Cr4SnSe8 (F-43m, no. 216), neutral Sn_Se (3-fold site), 26-atom cell, from the pure elements
functional: HSE06 hybrid DFT
remark: doubtful: it includes the strain energy of another functional's geometry
E_form: 3.32 eV

SnGe4S2Te3 (Cm), neutral Ge vacancy (site 1 of 4), 30-atom cell, from the pure elements
functional: r2SCAN meta-GGA
E_form: -0.16 eV

W3RhB3 (Cmcm, no. 63), neutral W_Rh, 42-atom cell, from the pure elements
functional: r2SCAN-L
remark: doubtful: it includes the strain energy of another functional's geometry
E_form: 1.13 eV

Pb6Se5Te (Pmmm, no. 47), neutral V_Pb (site 4 of 4), 24-atom cell, from the pure elements
functional: HSE06 hybrid DFT
remark: doubtful: it includes the strain energy of another functional's geometry
E_form: 2.67 eV

Cd2SeTe (Pmm2, no. 25), neutral V_Cd (site 3 of 6), 24-atom cell, from the pure elements
functional: HSE06 hybrid DFT
remark: doubtful: it includes the strain energy of another functional's geometry
E_form: 2.71 eV

Si11C (P-4m2, no. 115), neutral V_Si (site 5 of 6), 48-atom cell, Si-rich
functional: r2SCAN meta-GGA
E_form: 3.42 eV

La2Al2Ge (Cmcm, no. 63), neutral V_Al (next to 1 Al and 2 Ge), 30-atom cell, from the pure elements
functional: DFT-LDA
remark: doubtful: it includes the strain energy of another functional's geometry
E_form: 1.97 eV

CdZn7SeTe7 (Pm, no. 6), neutral H_i, 32-atom cell, from the pure elements
functional: DFT (PBEsol)
remark: doubtful
E_form: 1.85 eV

GaAl5N6 (P3m1, no. 156), neutral V_Al (site 1 of 5), 48-atom cell, from the pure elements
functional: DFT (PBEsol)
remark: doubtful
E_form: 9.20 eV

Mg2Zn5Te7 (Imm2), neutral Te vacancy (site 2 of 4), 28-atom cell, from the pure elements
functional: DFT-LDA
remark: doubtful: it includes the strain energy of another functional's geometry
E_form: 3.56 eV

Ga6P4AsSb (Pm, no. 6), neutral Sb_Ga (site 1 of 6), 24-atom cell, from the pure elements
functional: vdW-DF-C09
remark: doubtful: it includes the strain energy of another functional's geometry
E_form: 2.66 eV

Sn3Se4 (R-3m, no. 166), neutral V_Se (6-fold site), 28-atom cell, Se-rich
functional: HSE06 hybrid DFT
remark: doubtful: it includes the strain energy of another functional's geometry
E_form: 1.01 eV

In2Ga2SSe3 (Pm), neutral Se-on-S antisite (next to 3 Ga), 32-atom cell, from the pure elements
functional: BEEF-vdW
remark: doubtful: it includes the strain energy of another functional's geometry
E_form: 0.20 eV

Mg14NiSn (Amm2), neutral Mg vacancy (site 4 of 7), 32-atom cell, from the pure elements
functional: r2SCAN meta-GGA
E_form: 0.86 eV

TaMoS2Se2 (P3m1, no. 156), neutral Mo_Se (site 1 of 4), 36-atom cell, from the pure elements
functional: optB88-vdW
remark: doubtful: it includes the strain energy of another functional's geometry
E_form: 4.22 eV

Ta4NbCN4 (P3m1, no. 156), neutral V_Ta (site 2 of 4), 40-atom cell, from the pure elements
functional: r2SCAN meta-GGA
E_form: 3.82 eV

Sr3BiS4 (I4/mmm), neutral H interstitial, 32-atom cell, from the pure elements
functional: HSE06 hybrid DFT
remark: doubtful: it includes the strain energy of another functional's geometry
E_form: 0.11 eV

Ga6NPAs4 (Cm, no. 8), neutral V_As (site 2 of 4), 36-atom cell, from the pure elements
functional: HSE06 hybrid DFT
remark: doubtful: it includes the strain energy of another functional's geometry
E_form: 2.78 eV

MgCd5Se2Te4 (P3m1), neutral Cd vacancy (site 5 of 5), 36-atom cell, from the pure elements
functional: HSE06 hybrid DFT
remark: doubtful: it includes the strain energy of another functional's geometry
E_form: 4.23 eV

MgCuIn4 (I4/mcm, no. 140), neutral Cu_In, 24-atom cell, from the pure elements
functional: r2SCAN+SOC
E_form: 0.66 eV

La2MnIr3Si4 (P-4m2, no. 115), neutral Mn_La, 30-atom cell, from the pure elements
functional: DFT (PBEsol)
E_form: 3.60 eV

InAl3As3Sb (P3m1, no. 156), neutral As_Sb, 32-atom cell, from the pure elements
functional: HSE06 hybrid DFT
E_form: -0.74 eV

Y2VAsO8 (I-4m2, no. 119), neutral v_Y (site 1 of 2), 36-atom cell, from the pure elements
functional: r2SCAN meta-GGA
E_form: 16.89 eV

MgBi2 (C2/m, no. 12), neutral Bi_Mg, 36-atom cell, Bi-rich
functional: HSE06 hybrid DFT
remark: doubtful: it includes the strain energy of another functional's geometry
E_form: 0.61 eV

Hg4SSe2Te (I-42m, no. 121), neutral Hg_Se, 32-atom cell, from the pure elements
functional: r2SCAN+D4
E_form: 2.04 eV

CsLiI2 (P4/nmm, no. 129), neutral V_I (6-fold site), 64-atom cell, from the pure elements
functional: AM05
remark: doubtful: it includes the strain energy of another functional's geometry
E_form: 4.12 eV

Mg2Zn5S7 (R3m, no. 160), neutral V_S (site 3 of 7), 42-atom cell, from the pure elements
functional: DFT (PBEsol)
E_form: 3.93 eV

Co7Ni2AgCu2 (Cm), neutral Ag-on-Ni antisite (next to 1 Ag, 7 Co, 3 Cu and 1 Ni), 36-atom cell, from the pure elements
functional: r2SCAN meta-GGA
E_form: 1.05 eV

Sr2Zn2Sb2O (P6_3/mmc, no. 194), neutral Li_i, 42-atom cell, from the pure elements
functional: r2SCAN meta-GGA
E_form: 0.23 eV

Sn3Ge2 (I-4m2), neutral Sn interstitial, 30-atom cell, Sn-rich
functional: PET-OMat-S (machine-learned potential)
E_form: 1.95 eV

CrRuFeGe (R3m, no. 160), neutral V_Ge, 32-atom cell, from the pure elements
functional: MACE-MPA-0+D3(BJ) (machine-learned potential)
E_form: 2.61 eV

WMo3S4Te4 (Cm), neutral W-on-Te antisite (site 1 of 4), 24-atom cell, from the pure elements
functional: DFT-LDA
remark: doubtful: it includes the strain energy of another functional's geometry
E_form: 4.74 eV